Calculations on tetragonal K₂NaNbSe₄ (space group I4̄2m) with LDA yield a directional harmonic mean hole mass ⟨1/m_h*⟩⁻¹ of 0.850 m_e.

Calculations on Cu2SiSe2S (space group Cmc21) with PBEsol yield a m_e* of 0.13 m_e.

With LDA, we obtain for BaAg2SiSe2Te2 (space group C2) a calculated minimum vertical band gap of 0.459 eV.

Calculations on the (100) surface of Y2Sc3GaN6 (space group C2/m) (13.7 Å film) with HISS yield an IP of 3.76 eV.

Calculations on the (112̄0) face of rhombohedral Fe₃CoNi₃ (space group R3m) (6.2 Å film) with MACE-MPA-0 (machine-learned potential) yield an E_surf of 2.41 J/m^2.

Calculations on Ag2HgSiOTe2Se (space group Cm) with SevenNet-0 (machine-learned potential) yield a cell volume per atom of 26.8 Å³ per atom.

With SevenNet-0 (machine-learned potential), we obtain for monoclinic CsPdTe (space group C2/m) a cell volume per atom of 37.5 Å³ per atom.

Calculations on As-site Ge in monoclinic Sr₂Ni₂As₂N (space group C2/m) (1 in 8) with MACE-MPA-0 (machine-learned potential) yield a substitutional energy of 0.49 eV.